Calculated properties

With r²SCAN, we obtain for an O atom (bonded to 2 In and 1 Ga; 3.39 Å from the defect) at interstitial H (charge -1; as a hydroxyl; nearest metals In at 2.7 Å, In at 2.7 Å, In at 2.9 Å, In at 3.0 Å and Ga at 3.0 Å) in amorphous phase of In-Ga-Zn-O with 3:1:1 cation stoichiometry (remark: such values missed their lab check; a learned potential made the glass; metals trap two of the electrons, and in HSE06 such forms are almost never as stable as charge +1) a C_Q (e²qQ/h) of ¹⁷O of 4.23 MHz and a quadrupole asymmetry parameter η of 0.56.